compound & system & theory & remark & result \\
\hline
4H-SiC & B–vacancy defect pair (BC–VC), C_k–C_k site pair, M(q = 0) = 1 μ_B, M(q = -1) = 0 μ_B & DD-r²SCAN + one-dimensional multiphonon theory with HSE06 coupling & a lower electronic state was found; such values missed their lab check badly, and real capture can be far faster & direct multiphonon capture cross-section at 300 K (electron capture at charge 0) 1e-17 cm² \\
GaN & Fe–vacancy defect pair (FeGa–VGa), N↑ − N↓ equivalent to 2 μB at q = 0 and 3 μB at q = -1 & HSE06 + one-dimensional multiphonon theory & the spin is unsure; may be a broken-symmetry spin state; the carrier changes its orbital on the way; from an extrapolated curve; other routes probably dominate; such values missed their lab check badly, and real capture can be far faster & direct multiphonon capture cross-section at 300 K (electron capture at charge 0) 1.9e-24 cm²; direct multiphonon capture cross-section at 450 K (electron capture at charge 0) 1.1e-23 cm²; direct multiphonon capture coefficient at 300 K (electron capture at charge 0) 4.9e-17 cm³/s; activation energy of the capture cross-section near 300 K (electron capture at charge 0) 0.09 eV; direct multiphonon capture cross-section at 300 K (hole capture at charge -1) 7.3e-19 cm²; direct multiphonon capture cross-section at 150 K (hole capture at charge -1) 5.5e-19 cm² \\